Simulation summary

Al2NP (Pmn21)
functional: RPA@r²SCAN
energy of formation: -0.93 eV/atom

Hf2ZrCo4Ge2Si2 (Immm, no. 71)
functional: HSE06
energy of formation: -0.60 eV/atom

In5As4Sb (R-3m)
functional: PET-OMAD-S (machine-learned potential)
energy of formation: -0.05 eV/atom

MoPt4Se10 (C2/m, no. 12)
functional: LDA
remark: doubtful: it includes the strain energy of another functional's geometry
energy of formation: -0.28 eV/atom

Sr10N4SeS3 (P1, no. 1)
functional: SCAN
remark: doubtful: it includes the strain energy of another functional's geometry
energy of formation: -1.42 eV/atom

TaNi2Al5 (I4/mmm, no. 139)
functional: SCAN+rVV10
remark: doubtful: it includes the strain energy of another functional's geometry
energy of formation: -0.54 eV/atom

Na3TaSe3Te (Cmc21, no. 36)
functional: PET-OMat-S (machine-learned potential)
energy of formation: -0.89 eV/atom

Ba3HfZr2P6 (C2/m, no. 12)
functional: r²SCAN
energy of formation: -1.35 eV/atom

IrPtCu2Al2 (Fmm2, no. 42)
functional: rSCAN
remark: doubtful: it includes the strain energy of another functional's geometry
energy of formation: -0.18 eV/atom

BaPbTi2O6 (Amm2, no. 38)
functional: revTPSS
energy of formation: -2.76 eV/atom

Ag2PdAu9 (C2/m, no. 12)
functional: MACE-MPA-0 (machine-learned potential)
energy of formation: -0.06 eV/atom

LiLa2AuO2Se2 (P-4m2, no. 115)
functional: r²SCAN
energy of formation: -2.44 eV/atom

Li3NbS2Se2 (Cc, no. 9), Cc order with 53% unlike pairs
functional: GGA-PBEsol
energy of formation: -1.04 eV/atom

Sc2CuInO5 (P3m1)
functional: MS1
energy of formation: -2.30 eV/atom

MgCdY6Al4 (P4/mmm, no. 123)
functional: AM05
remark: doubtful: it includes the strain energy of another functional's geometry
energy of formation: -0.37 eV/atom

InAl7P2As6 (Pm)
functional: PET-OMAD-S (machine-learned potential)
energy of formation: -0.42 eV/atom

SbAlO3 (R3m)
functional: r²SCAN
energy of formation: -2.31 eV/atom

Pt2Ni2GeSi3 (Pm, no. 6)
functional: LAK
remark: doubtful: it includes the strain energy of another functional's geometry
energy of formation: -0.41 eV/atom

Ba3Ga2O6 (R-3c)
functional: GGA-PBEsol
energy of formation: -2.39 eV/atom

Nb2NiAl3 (P63/mmc, no. 194)
functional: LDA
remark: doubtful: it includes the strain energy of another functional's geometry
energy of formation: -0.52 eV/atom

Cd2Pb2SbPAs2 (P1, no. 1)
functional: r²SCAN
energy of formation: -0.02 eV/atom

SrCdTi2N4 (P4mm, no. 99)
functional: RPA@r²SCAN
energy of formation: -1.02 eV/atom

TlPtAsO6 (P312, no. 149)
functional: r²SCAN
energy of formation: -1.01 eV/atom

Ru3Pt (Imm2)
functional: LDA
remark: doubtful: it includes the strain energy of another functional's geometry
energy of formation: 0.07 eV/atom

Nb2Re2S5Te3 (P3m1, no. 156)
functional: rev-vdW-DF2
energy of formation: -0.59 eV/atom

ThRhAs (F-43m, no. 216)
functional: GGA-PBEsol
energy of formation: -1.03 eV/atom

Fe3Pt2Ni3 (P-4m2, no. 115)
functional: WC
remark: doubtful: it includes the strain energy of another functional's geometry
energy of formation: -0.12 eV/atom

Sc4Bi3Se (Cmmm, no. 65)
functional: r²SCAN
energy of formation: -1.07 eV/atom

NpP (P63/mmc, no. 194)
functional: GGA-PBEsol
energy of formation: -0.50 eV/atom

Sr2AuAl (R3m, no. 160)
functional: MACE-MPA-0 (machine-learned potential)
energy of formation: -0.48 eV/atom

Ta3WS6 (R3, no. 146)
functional: TM
remark: doubtful: it includes the strain energy of another functional's geometry
energy of formation: -0.83 eV/atom

Hf4AlC2Te (P-6m2, no. 187)
functional: rMS-RPBEl
energy of formation: -0.79 eV/atom